Computed values

At the r2SCAN+rVV10 level, the BaCO3(001) (Pnma)/Ba2TiSi2O8(110) (P4bm) interface, coincidence cell 2 shows a smallest cross-interface atomic separation of 2.01 Å.

According to r2SCAN+rVV10, the YGa2(10-11) (P6/mmm)/InGaP2(100) (P-4m2) [zincblende (110)] interface has a smallest cross-interface atomic separation of 2.50 Å and an interfacial dipole of -0.326 eV.